DFT results

Task: estimate the r²SCAN+U result for MoZrO<sub>4</sub> (space group P2/c).
Answer: E<sub>form</sub> -2.87 eV/atom

Task: estimate the G0W0@r²SCAN result for Sr<sub>6</sub>CaZrB<sub>6</sub>O<sub>18</sub> (space group R-3).
Answer: quasi-particle gap from single-shot GW 7.40 eV

Q: What does r²SCAN+rVV10 give for Sc<sub>3</sub>AsTe<sub>3</sub> (space group P2<sub>1</sub>/m)?
A: The magnetic moment per atom is 0.00 μB/atom.

Q: What does r2SCAN give for GdLa<sub>2</sub>O<sub>3</sub> (space group P-3m1)?
A: The calculated density is 8.25 g/cm3, the decomposition energy (negative if stable) is 41 meV/atom, the atomisation energy per atom is 6.44 eV/atom and the total DOS at the Fermi energy is 0.48 per eV per atom.